According to Stillinger-Weber (force field), Hg7Se2Te5 in R3m, rhombohedral has an elastic constant C44 of 13.83 GPa, a Poisson's ratio (Hill average) of 0.346, a longitudinal speed of sound in a polycrystal of 2.828 km/s, a transverse speed of sound in a polycrystal of 1.373 km/s and an elastic Debye temperature of 144.6 K.
According to DFT (PBEsol), InAl3Sb4 in Pmm2, orthorhombic (+1.6% uniaxial strain along [100], other dimensions held) has an energy relative to the unstrained cell of 2.179 meV/atom and a uniaxial stress, positive in tension of 1.417 GPa.